Cs3GeI3Br2 [Amm2] / r2SCAN / V/N 48 Å3/atom
rhombohedral YAuS₂ [R3̄m] / r2SCAN / V/N 27 Å3/atom
hexagonal SrAgP [P6₃/mmc] / r2SCAN / magnetic moment per atom 0.0 Bohr magnetons per atom
tetragonal Mg₅Sn₃ [P4/nmm], wavelength: 633, thickness: 10 / r2SCAN, from the optical spectrum / Drude plasma frequency 3.42 eV
melilite-type Sr₂MnSi₂O₇ / r2SCAN, Reuss's bound at 300 K / Reuss bulk modulus KR at 300 K (r2SCAN) 87.4 GPa
BaCeN2 [P63/mmc] / r2SCAN / mass density 6.88 g/cm³ / cohesive energy of the solid 5.17 eV/atom
AgHfF5 [I-4] / PBEsol / mass density 4.65 g/cm³
tetragonal ordered CuIn₀.₅Al₀.₅Te₂ [I4̄] / the Wannier-Mott model (on r2SCAN's masses and permittivity) / Wannier-Mott exciton radius 68.5 Å / Eb (Wannier-Mott) 0.011 eV
Si2O(PO4)2 [I4/m] / r2SCAN / V/N 14 Å3/atom
rocksalt TbSb / r2SCAN / mass density 7.77 g/cm³ / DOS at the Fermi level 0.113 per eV per atom
rhombohedral K₂Na₂BaSb₂ [R3m] / r2SCAN+rVV10 / magnetic moment per atom 0.0 Bohr magnetons per atom
orthorhombic TlBiMo₂O₈ [Pccm] / r2SCAN / V/N 16 Å3/atom